Computed values

- Ga4InAs3Sb2 [No. 8]: PET-OMAD-S (machine-learned potential) formation enthalpy -0.20 eV/atom
- ScGaPN [No. 119]: DFT-PBE formation enthalpy -0.57 eV/atom
- 2H-WSSe: PBE+D3(BJ) formation enthalpy -0.75 eV/atom
- YCl [No. 166]: DFT (LDA) (remark: doubtful: it includes the strain energy of another functional's geometry) formation enthalpy -1.63 eV/atom
- TiTaMo2 [Imm2]: PET-OMAD-S (machine-learned potential) formation enthalpy -0.16 eV/atom
- ZrHfSe4 [No. 12], 2D sheet, 1 layer: PBE+D3(BJ) formation enthalpy -1.23 eV/atom
- Mg3CdZn4O8 [P3m1]: DFT-PBEsol formation enthalpy -1.88 eV/atom
- GaAs: PET-OMAD-S (machine-learned potential) formation enthalpy -0.31 eV/atom [observed: formation enthalpy -71 kJ/mol (298 K)]